Computed values

| Crystal | System | Method | Remark | Result |
|---|---|---|---|---|
| D022 Ni3V | cell and coordinates from the r²SCAN meta-GGA | r2SCAN + Boltzmann transport with a constant mean free path | not checked against measurements | orbital magnetoresistance with the field perpendicular to the current (three-axis average, field × mean free path = 100 T nm) 0.21 %; orbital magnetoresistance with the field perpendicular to the current (three-axis average, field × mean free path = 1000 T nm) 12 %; ordinary (orbital) longitudinal magnetoresistance averaged over three axes at a field–mean-free-path product of 100 T nm 0.15 %; ordinary (orbital) longitudinal magnetoresistance averaged over three axes at a field–mean-free-path product of 1000 T nm 10 % |
| bare RuAl(110) | F atom (bonded to Mo, and to Al of the surface; F-Mo 2.09 Å, F-surface Al 1.85 Å; one of 2 alike) of intact adsorbed MoF6, coverage 1.00 per nm² | RPBE ΔSCF on r2SCAN+rVV10 geometries | its lab check passed, but had no case like this; partly dissociated, with a bond stretched by over 18%; at best metastable, as a reacted form is lower | E_B(F 1s) (E_F = 0, calibrated to one experimental line) 684.70 eV |
| GaN | Ga vacancy adjacent to As replacing N, charge -2, spin 1/2, about Cs symmetry, nucleus: Ga with 4 N at 1.87 to 1.97 Å, 3.38 Å from the atom with the most spin, mean of 2 alike | DFT-HSE06 | the isotropic part lacks core polarization | ⁶⁹Ga principal hyperfine coupling constant (smallest in magnitude) -19.5 MHz; ⁶⁹Ga A-tensor eigenvalue of intermediate magnitude -19.9 MHz; ⁶⁹Ga A-tensor eigenvalue of largest magnitude -20.3 MHz |
| TiN(111), with a full layer of O in the places of the next N, and H on one O in three | reaction O-H* + MoOCl4 → O-MoCl4(OH)*, 0.93 nm² cell | RPBE//r2SCAN+rVV10 | r2SCAN+rVV10 missed its lab check on barriers | ΔE‡ relative to the separated reactants -0.17 eV |
| wurtzite GaN with Zn on 6.25% of the cation sites and Mo on 2.08% of the cation sites | stress-free, one quasi-random Ga44Zn3MoN48 cell | r2SCAN+rVV10 | - | average Born effective charge of N perpendicular to the c axis -2.64 e; average Born effective charge of N along the c axis -2.79 e |
| monoclinic HfO2 | La replacing Hf, direction-averaged, q = -1, n_def = 1e20 cm⁻³, carrier-phonon scattering not included | HSE06 (partly with r2SCAN force constants) + T-matrix and Boltzmann transport | the same calculation in r2SCAN missed its lab check on dopants that give free carriers; the defect's scattering is probably a little low; the host's anharmonic force constants fit less well than usual | κ_L (300 K, boundary MFP 20 nm) 4.76 W/(m·K); κ_L (300 K, boundary MFP 100 nm) 7.08 W/(m·K); κ_L (300 K, boundary MFP 1000 nm) 9.69 W/(m·K) |
| Li atom adsorbed on the Al/Li-terminated (111) surface of L1_2 Al3Li | surface reconstructed within the as-cleaved cell, lowest-energy structure found | PBEsol + transition-state theory with r2SCAN vibrations | the same calculation in r2SCAN missed its lab check on pure metals' adatoms; this form of the face wouldn't be stable in equilibrium | log10 of the single-defect diffusivity in the [10-1] direction in cm² s⁻¹ at 300 °C -4.3 |
| diffusion of the Si self-interstitial along the Σ3 (112)[1-10] symmetric tilt grain boundary in fluorite CoSi2 | - | DFT-r2SCAN | not checked against measurements; the defect's lowest form includes an antisite, and might come apart | E_segr vs the same defect in bulk CoSi2 (<0 = bound) -0.13 eV |